DFT results

Formula & Symmetry & Case & Theory & Remark & Result \\
\hline
Cu2As & P4/nmm & (100) surface, 9.4 Å film & LDA+SOC & - & D(E) averaged from about 0.2 eV below to about 0.2 eV above E$_F$ 0.306 states/eV per atom \\
FePd & R-3m & (11-20) surface, 9.5 Å film & DFT (PBE) & - & D(E) averaged from about 0.2 eV below to about 0.2 eV above E$_F$ 0.938 states/eV per atom \\
trigonal HfSTe & P3m1 & ultrathin sheet, N = 3 layers & LDA (VWN) & - & D(E) averaged from about 0.2 eV below to about 0.2 eV above E$_F$ 0.246 states/eV per atom \\
(111) CaF2-type PtAl$_2$ surface & - & thickness t = 6.8 Å & DFT (PBEsol) & - & D(E) averaged from about 0.2 eV below to about 0.2 eV above E$_F$ 0.464 states/eV per atom \\
InBi & P4/nmm & (100) surface, 12.2 Å film & DFT (PBE) & doubtful & D(E) averaged from about 0.2 eV below to about 0.2 eV above E$_F$ 0.500 states/eV per atom \\
tetragonal Cu$_2$STe & P4mm & - & PBE+D3(BJ) & - & D(E) averaged from about 0.2 eV below to about 0.2 eV above E$_F$ 0.596 states/eV per atom; average v$_F$ 4.490 10⁵ m/s \\
(001) orthorhombic NiB surface & Cmcm & thickness t = 8.9 Å & r²SCAN+rVV10 & - & D(E) averaged from about 0.2 eV below to about 0.2 eV above E$_F$ 0.288 states/eV per atom \\
orthorhombic NbW$_2$ & Fmmm & - & vdW-DF-cx & - & D(E) averaged from about 0.2 eV below to about 0.2 eV above E$_F$ 0.457 states/eV per atom; average v$_F$ 7.833 10⁵ m/s \\
(10$\bar{1}$0) hexagonal Li$_5$Mg surface & P$\bar{6}$2m & thickness t = 18.3 Å & DFT (PBE) & - & D(E) averaged from about 0.2 eV below to about 0.2 eV above E$_F$ 0.499 states/eV per atom \\
TaC & - & (001) slab, ~11 Å thick, outermost Ta replaced by V & DFT (PBEsol) & - & D(E) averaged from about 0.2 eV below to about 0.2 eV above E$_F$ 0.444 states/eV per atom \\
NiGe & - & (001) slab, roughly 9 angstroms thick & DFT (r2SCAN) & doubtful & D(E) averaged from about 0.2 eV below to about 0.2 eV above E$_F$ 0.438 states/eV per atom \\
(0001) C40 NbGe$_2$ surface & - & thickness t = 6.8 Å & PBE+rVV10L & - & D(E) averaged from about 0.2 eV below to about 0.2 eV above E$_F$ 1.014 states/eV per atom \\
(100) orthorhombic Mg$_2$Cu$_2$SnSb surface & Pmn2$_1$ & thickness t = 4.3 Å & DFT (PBEsol) & - & D(E) averaged from about 0.2 eV below to about 0.2 eV above E$_F$ 0.366 states/eV per atom \\
1T-PtSe2 & P-3m1 & sheet, 3 layers & DFT (PBE) & doubtful & D(E) averaged from about 0.2 eV below to about 0.2 eV above E$_F$ 0.175 states/eV per atom \\
(11$\bar{2}$0) hexagonal NiPt surface & P$\bar{6}$m2 & thickness t = 8.0 Å & vdW-DF-cx & - & D(E) averaged from about 0.2 eV below to about 0.2 eV above E$_F$ 1.646 states/eV per atom; spin polarisation near the Fermi level -55.68 %; largest local spin magnetic moment μ$_{spin}$ 0.838 μB \\
(001) monoclinic CoPtNi surface & P2/m & thickness t = 19.2 Å & vdW-DF-cx & - & D(E) averaged from about 0.2 eV below to about 0.2 eV above E$_F$ 1.255 states/eV per atom; spin polarisation near the Fermi level -65.34 %; largest local spin magnetic moment μ$_{spin}$ 1.864 μB \\
BaIn2SiGe & I4mm & (100) surface, 4.6 Å film & DFT (r2SCAN) & doubtful & D(E) averaged from about 0.2 eV below to about 0.2 eV above E$_F$ 0.266 states/eV per atom \\
(001) FeSi-type CrSi surface & - & thickness t = 9.1 Å & DFT (PBEsol) & doubtful & D(E) averaged from about 0.2 eV below to about 0.2 eV above E$_F$ 1.006 states/eV per atom \\
fluorite-type LuH2 & Fm-3m & (111) surface, 8.7 Å film & PBE+D3 & - & D(E) averaged from about 0.2 eV below to about 0.2 eV above E$_F$ 0.138 states/eV per atom \\
tetragonal NaZnSb & P4/nmm & - & DFT (LDA) & - & D(E) averaged from about 0.2 eV below to about 0.2 eV above E$_F$ 0.132 states/eV per atom \\
Ni3Al4 & C2/m & - & DFT (LDA) & - & D(E) averaged from about 0.2 eV below to about 0.2 eV above E$_F$ 0.256 states/eV per atom \\
(11$\bar{2}$0) rhombohedral AgAl$_6$ surface & R$\bar{3}$ & thickness t = 3.8 Å & DFT (PBEsol) & - & D(E) averaged from about 0.2 eV below to about 0.2 eV above E$_F$ 0.365 states/eV per atom \\
(010) orthorhombic NbW surface & Cmme & thickness t = 4.6 Å & DFT (PBE) & - & D(E) averaged from about 0.2 eV below to about 0.2 eV above E$_F$ 1.198 states/eV per atom \\
(001) tetragonal Ti$_2$NbN$_3$ surface & I4/mmm & thickness t = 6.4 Å & DFT (PBEsol) & - & D(E) averaged from about 0.2 eV below to about 0.2 eV above E$_F$ 0.340 states/eV per atom \\